Calculations on the (001) surface of C49 TiSi2 (Cmcm) (10.6 Å film) with revPBE yield a DOS within ~0.2 eV of EF of 0.310 states/eV per atom.
Calculations on tetragonal HfCoNiSi2 (I-4m2) with LDA yield a DOS within ~0.2 eV of EF of 0.752 states/eV per atom and a maximum site-projected spin moment of 0.000 μ_B.
With GGA-PBE, we obtain for the (111) face of fcc aluminum (21.0 Å thick layer) a DOS within ~0.2 eV of EF of 0.391 states/eV per atom.
With PW91, we obtain for the (110) surface of fluorite-type PtAl2 (Fm-3m) (6.3 Å film) (remark: doubtful) a DOS within ~0.2 eV of EF of 0.596 states/eV per atom.
With GGA-PBEsol, we obtain for the (110) face of monoclinic Ti5Te2Se2 (C2/m) (6.7 Å thick layer) a DOS within ~0.2 eV of EF of 1.111 states/eV per atom.
Calculations on tetragonal palladium monosilicide (P4/nmm) with GGA-PBE yield a DOS within ~0.2 eV of EF of 0.252 states/eV per atom and a mean magnitude of the group velocity on the Fermi surface of 7.077 10⁵ m/s.
Calculations on a (0001) film of Ag (about 7 Å thick, with Au for the outermost Ag) with LDA yield a DOS within ~0.2 eV of EF of 0.301 states/eV per atom.
With r²SCAN, we obtain for a (100) surface slab of IrRh5 (roughly 13 Å in thickness, corresponding to a {111} face of the cubic parent) a DOS within ~0.2 eV of EF of 1.335 states/eV per atom.
Calculations on the (110) surface of HfZrC2 (P4/mmm) (9.3 Å film) with LDA (remark: doubtful: the k-mesh, or the interpolation on it, may be too coarse) yield a DOS within ~0.2 eV of EF of 0.162 states/eV per atom.
Calculations on the (010) face of orthorhombic titanium monosilicide (Cmmm) (6.2 Å thick layer) with LDA (VWN) yield a DOS within ~0.2 eV of EF of 0.752 states/eV per atom.
With PBE+rVV10L, we obtain for the (11-20) surface of Ti2C (R-3m) (7.6 Å film) a DOS within ~0.2 eV of EF of 1.037 states/eV per atom.
With LDA, we obtain for the (110) face of tetragonal ZrTiC2 (P4/mmm) (6.8 Å thick layer) a DOS within ~0.2 eV of EF of 0.275 states/eV per atom.
With r²SCAN, we obtain for A15 tungsten a DOS within ~0.2 eV of EF of 0.270 states/eV per atom.
With GGA-PBE, we obtain for the (111) face of Cu3Au-type ScPt3 (9.2 Å thick layer) a DOS within ~0.2 eV of EF of 0.962 states/eV per atom.
Calculations on hexagonal argentous oxide (P-3m1) with LDA (VWN) yield a DOS within ~0.2 eV of EF of 0.613 states/eV per atom and a mean magnitude of the group velocity on the Fermi surface of 3.920 10⁵ m/s.
With GGA-PBEsol, we obtain for MnZnO2 (P-6m2) (remark: not the ground state) a DOS within ~0.2 eV of EF of 0.162 states/eV per atom, a mean magnitude of the group velocity on the Fermi surface of 3.674 10⁵ m/s, an electron spin polarization in an energy window around EF of 78.22 % and a maximum site-projected spin moment of 4.268 μ_B.
With r²SCAN, we obtain for the (11-20) face of hexagonal TaMoCN (P-6m2) (10.8 Å thick layer) a DOS within ~0.2 eV of EF of 0.431 states/eV per atom.
With GGA-PBE, we obtain for the (100) face of tetragonal TiNbO4 (I-4m2) (3.9 Å thick layer) a DOS within ~0.2 eV of EF of 0.420 states/eV per atom and a maximum site-projected spin moment of 0.001 μ_B.
With GGA-PBEsol, we obtain for the (110) surface of LiIn (Pm-3m) (4.7 Å film) a DOS within ~0.2 eV of EF of 0.314 states/eV per atom.
With GGA-PBE, we obtain for the (100) face of D022 tantalum trialuminide (3.9 Å thick layer) a DOS within ~0.2 eV of EF of 1.017 states/eV per atom.
Calculations on rhombohedral TaCu (R-3m) with GGA-PBEsol yield a DOS within ~0.2 eV of EF of 0.757 states/eV per atom and a mean magnitude of the group velocity on the Fermi surface of 5.412 10⁵ m/s.
Calculations on a (0001) film of MgO (about 11 Å thick, with Ni for the outermost Mg) with LDA yield a DOS within ~0.2 eV of EF of 0.639 states/eV per atom, an electron spin polarization in an energy window around EF of -70.91 % and a maximum site-projected spin moment of 1.419 μ_B.
Calculations on the (110) face of rock-salt indium monotelluride (17.4 Å thick layer) with revPBE+D3(BJ) (remark: doubtful) yield a DOS within ~0.2 eV of EF of 0.510 states/eV per atom.
With GGA-PBE, we obtain for the (110) face of monoclinic PtNi3 (C2/m) (8.8 Å thick layer) a DOS within ~0.2 eV of EF of 1.529 states/eV per atom, an electron spin polarization in an energy window around EF of -72.36 % and a maximum site-projected spin moment of 0.839 μ_B.